DFT results

- Ni(O2)2(SO4)2 (P-1): r2SCAN+rVV10 first-neighbor distance r(O–O) 1.20 Å, first-neighbor distance r(S–O) 1.42 Å, first-neighbor distance r(Ni–O) 1.88 Å